According to r2SCAN, interstitial H near the interface of SiO2 on relaxed Si0.75Ge0.25(001) (5.8 Å into the amorphous SiO2 from interface 2, bonded to 1 O at charge +1, bonded to 1 Si at charge -1) (remark: one site in one model; one charge is only metastable; its depth differs with its charge; the same calculation in HSE06 missed its lab check) has a transition level above valence band of Si0.75Ge0.25 (+1/0) of 0.80 eV and a transition level above valence band of Si0.75Ge0.25 (0/-1) of -0.42 eV.